1. La6Mn2InGaS14 (P3), no spin: DFT (PBEsol) (remark: doubtful: two programs disagree under PBEsol) E − E_FM (FM-initialized reference) 414.3 meV per Mn atom
2. Mn2Pd3Al (P4mm), no spin: MS-PBEl (remark: doubtful: it includes the strain energy of another functional's geometry) E − E_FM (FM-initialized reference) 1436 meV per Mn atom
3. Y2Mn2CSi2 (C2/m), treated as non-magnetic: MS-PBEl (remark: doubtful: it includes the strain energy of another functional's geometry) E − E_FM (FM-initialized reference) 87.77 meV per Mn atom
4. MnPd8 (I4/mmm), ↑↓↑↓ spin stacking of (101) planes: HSE12s (remark: doubtful: it includes the strain energy of another functional's geometry) E − E_FM (FM-initialized reference) 162.6 meV per Mn atom
5. MnPdPtO6 (P-31c), treated as non-magnetic: r2SCAN+rVV10 E − E_FM (FM-initialized reference) 2381 meV per Mn atom
6. BaMnCO3F2 (P6_3/m), treated as non-magnetic: LDA+U (remark: doubtful: it includes the strain energy of another functional's geometry) E − E_FM (FM-initialized reference) 4736 meV per Mn atom
7. Nb2MnSe4 (C2/m), ↑↓↑↓ spin stacking of (010) planes: r2SCAN meta-GGA (remark: doubtful: it includes the strain energy of another functional's geometry) E − E_FM (FM-initialized reference) -10.24 meV per Mn atom
8. Mn2Ga2S5 (P-3m1), treated as non-magnetic: DFT-LDA (remark: doubtful: it includes the strain energy of another functional's geometry) E − E_FM (FM-initialized reference) -121.7 meV per Mn atom
9. MnPtS2 (R-3m), ↑↓↑↓ spin stacking of (11-20) planes: r2SCAN meta-GGA (remark: doubtful: it includes the strain energy of another functional's geometry) E − E_FM (FM-initialized reference) 152.9 meV per Mn atom
10. Mn5Pt4Au (P4/mmm), ↑↓↑↓ spin stacking of (100) planes: HSE06 hybrid DFT (remark: doubtful: it includes the strain energy of another functional's geometry) E − E_FM (FM-initialized reference) -96.66 meV per Mn atom
11. LaMnAl6 (P4/mmm), ↑↓↑↓ spin stacking of (001) planes: HSE06 hybrid DFT (remark: doubtful: it includes the strain energy of another functional's geometry) E − E_FM (FM-initialized reference) 1.81 meV per Mn atom
12. Na2HgMnCl6 (R3), treated as non-magnetic: r2SCAN meta-GGA E − E_FM (FM-initialized reference) 3507 meV per Mn atom